HSE06 with spin-orbit coupling where it matters, averaged at 300 K gives Mg<sub>2</sub>SnAs<sub>2</sub> in P-3m1 (carriers: holes) an average hole effective mass (HSE06) of 0.19 m0.
HSE06 with spin-orbit coupling where it matters, averaged at 300 K, over all directions gives ReAlSi in I4mm an average hole effective mass (HSE06) of 0.34 m0.
HSE06 with spin-orbit coupling where it matters, averaged at 300 K, over all directions predicts that CuZn<sub>3</sub>InS<sub>5</sub> in P1 has an average hole effective mass (HSE06) of 1.29 m0.
HSE06 with spin-orbit coupling where it matters, averaged at 300 K, over all directions gives HgVO<sub>3</sub> in P-1 (carriers: holes) an average hole effective mass (HSE06) of 0.95 m0.
HSE06 with spin-orbit coupling where it matters, averaged at 300 K, over all directions gives BeIn<sub>2</sub>GeN<sub>4</sub> in I-4 an average hole effective mass (HSE06) of 0.84 m0.
HSE06 with spin-orbit coupling where it matters, averaged at 300 K, over all directions gives ordered Ga<sub>0.75</sub>Al<sub>0.25</sub>Sb<sub>0.5</sub>As<sub>0.5</sub> in P-4m2 (carriers: holes) an average hole effective mass (HSE06) of 0.23 m0.
HSE06 with spin-orbit coupling where it matters, averaged at 300 K, over all directions gives tetragonal PtS (carriers: holes) an average hole effective mass (HSE06) of 0.57 m0.
HSE06 with spin-orbit coupling where it matters, averaged at 300 K, over all directions gives Tl<sub>3</sub>FeS<sub>4</sub> in C2 (carriers: holes) (remark: without spin-orbit coupling) an average hole effective mass (HSE06) of 0.99 m0.